r²SCAN run on Ti2GaAl [Fm-3m], on the lattice of Sc2GaAl finished: D(E) averaged from about 0.2 eV below to about 0.2 eV above EF = 0.964 states/eV per atom, avg. Fermi velocity vF = 3.066 10⁵ m/s, spin polarization P close to the Fermi level = 47.99 %
HSE run on Eu2Cu2SiGe [P-6m2] (remark: doubtful: it relaxed to a cell whose proportions differ from the given one's by over 8%) finished: D(E) averaged from about 0.2 eV below to about 0.2 eV above EF = 0.488 states/eV per atom, spin polarization P close to the Fermi level = 9.93 %, G_Hill = 29.05 GPa, Hill Young's modulus EH = 74.46 GPa, elastic stiffness constant C11 = 107.8 GPa, elastic stiffness constant C12 = 59.44 GPa
HSE run on orthorhombic VTaNbC3 [Imm2, orthorhombic] finished: D(E) averaged from about 0.2 eV below to about 0.2 eV above EF = 0.350 states/eV per atom
HSE run on orthorhombic Sc2Ru4BCSi2 [Amm2, orthorhombic] finished: D(E) averaged from about 0.2 eV below to about 0.2 eV above EF = 0.228 states/eV per atom
LDA run on NbSn2S6 [R-3] finished: D(E) averaged from about 0.2 eV below to about 0.2 eV above EF = 0.267 states/eV per atom
r²SCAN run on Ta5Si [R-3m] finished: D(E) averaged from about 0.2 eV below to about 0.2 eV above EF = 0.739 states/eV per atom
rVV10 run on rhombohedral SiSTe [R-3m, rhombohedral], biaxial ε∥ = -1.5%, (0001) plane finished: D(E) averaged from about 0.2 eV below to about 0.2 eV above EF = 0.437 states/eV per atom, E_strain = 5.134 meV atom⁻¹, mean in-plane stress (negative in compression) = -2.449 GPa
GGA-PBEsol run on TaIrCo [P63/mmc] finished: D(E) averaged from about 0.2 eV below to about 0.2 eV above EF = 0.726 states/eV per atom, G_Hill = 134.0 GPa, Hill Young's modulus EH = 350.4 GPa, elastic stiffness constant C11 = 511.7 GPa, elastic stiffness constant C12 = 252.4 GPa, elastic stiffness constant C13 = 157.9 GPa